Calculated properties

the (010) ordered Sn0.5Ge0.5Te surface (Cm) (film 6.4 angstroms in thickness) was studied in HSE, where its electron affinity equals 4.1 eV.
Within GGA-PBE, the (100) surface of ZrGe2SiO8 (Cmmm) (9.3 Å film) is found to have an electron affinity of 5.7 eV.
Within GGA-PBE, germanium incorporated on the boron sublattice in a sheet of boron antimonide (BSb) (1-in-16 replacement) is found to have an electron affinity of 4.6 eV.
In experiments on Ta2O5 (phase not stated), the electron affinity is 3.3 eV. Within AM05, the (010) surface of Ta2O5 (Pmmn) (6.5 Å film) is found to have an electron affinity of 3.7 eV.
Within r2SCAN+rVV10, a sheet of SnPb3O4 (I4mm) (1 layer) (remark: doubtful) is found to have an electron affinity of 1.6 eV.
Within PBE0@PBE, a neutral Bi-on-Te antisite (next to 4 Bi and 2 Sb) in a sheet of BiSbSe2Te (20-atom cell) is found to have an electron affinity of 4.9 eV.
the (100) IrTaSi2 surface (Pmn2_1) (film 4.1 angstroms in thickness) was studied in GGA-PBE, where its electron affinity equals 4.6 eV.
Experimentally, HfO2 (phase not stated) has an electron affinity of 2.5 eV. Within r²SCAN, the (100) rutile hafnia surface (film 12.0 angstroms in thickness) is found to have an electron affinity of 3.4 eV.
Within GGA-PBEsol, the (110) surface of CsCl-type CsH (Pm-3m) (10.9 Å film) is found to have an electron affinity of 0.7 eV.
A slab cut parallel to the (10-11) plane of Zn2CaSb2 (ca. 14 Å thick, outermost zinc exchanged for tin) was studied in vdW-DF-cx, where its electron affinity equals 3.1 eV.
Experimentally, Bi2Te3 (R-3m) has an electron affinity of 5.2 eV. Within r²SCAN, a two-dimensional crystal of rhombohedral bismuth(III) telluride (R-3m) (1 ML) is found to have an electron affinity of 4.3 eV.
Within GGA-PBE, a (110)-oriented surface of potassium bismuth sulfide (KBiS2) (P4/mmm) (film 17.8 angstroms in thickness) is found to have an electron affinity of 4.2 eV.
Within r²SCAN, the (010) AlGaO3 surface (Cc) (film 5.6 angstroms in thickness) is found to have an electron affinity of 3.6 eV.
Within HSE06@PBE, a slab cut parallel to the (001) plane of zirconium dioxide (ZrO2) (ca. 14 Å thick, outermost oxygen exchanged for selenium) is found to have an electron affinity of 3.8 eV.
A (110) film of ZnCdO2 (about 9 Å thick ({100} on the underlying cubic axes)) was studied in r²SCAN, where its electron affinity equals 4.5 eV.
A two-dimensional crystal of GeBi2Te4 (R-3m) (2-layer) was studied in HSEsol, where its electron affinity equals 4.3 eV.
A slab cut parallel to the (110) plane of indium(III) antimonide (InSb) (ca. 9 Å thick, outermost antimony exchanged for arsenic) was studied in GGA-PBE, where its electron affinity equals 4.2 eV.
Within r2SCAN+D4, the (001) surface of cubic Na3SbSe4 (I-43m) (18.5 Å film) is found to have an electron affinity of 4.5 eV.
A two-dimensional crystal of SnGeSb4Te8 (P2/m) (1 ML) was studied in DFT-LDA, where its electron affinity equals 4.5 eV.
A two-dimensional crystal of ordered GaSe0.5S0.5 was studied in GGA-PBE (remark: doubtful), where its electron affinity equals 3.9 eV.
Within HSE, a two-dimensional crystal of beryllium chloride (BeCl2) (P-3m1) (2-layer) is found to have an electron affinity of 1.2 eV.
The (100) surface of BaSrHf2O6 (I-42m) (11.6 Å film) was studied in GGA-PBEsol, where its electron affinity equals 2.2 eV.
The (010) surface of AlGa2As3 (Cmc21) (3.5 Å film) was studied in r²SCAN, where its electron affinity equals 3.2 eV.
Within DFT-LDA, the (110) surface of HfSiO4 (I41/amd) (4.7 Å film) is found to have an electron affinity of 4.4 eV.
Within LAK, a two-dimensional crystal of MnSb2F12 (P-1) (1 ML) is found to have an electron affinity of 5.6 eV.
Within GGA-PBE, the (110) surface of MgHf2N3I (P4/mmm) (6.7 Å film) is found to have an electron affinity of 4.3 eV.
Within r²SCAN, a sheet of WSeTe (P63mc) (3 layers) (remark: doubtful) is found to have an electron affinity of 5.3 eV.
Within DFT-LDA, a two-dimensional crystal of 2H-WSSe (P6_3mc) (2-layer) (remark: doubtful) is found to have an electron affinity of 3.6 eV.
Within GGA-PBE, the (110) zircon-type BNbO4 surface (film 8.9 angstroms in thickness) is found to have an electron affinity of 5.2 eV.
the (11-20) AlGaPSb surface (R3m) (film 4.1 angstroms in thickness) was studied in DFT-LDA, where its electron affinity equals 3.8 eV.
Within GGA-PBEsol, the (10-10) surface of 2H-SiC (P63mc) (5.3 Å film, hydrogen-capped) is found to have an electron affinity of 1.8 eV.
The (11-20) surface of ScCdInO4 (R3m) (6.8 Å film) was studied in PBE0+D3(BJ)-ATM, where its electron affinity equals 3.0 eV.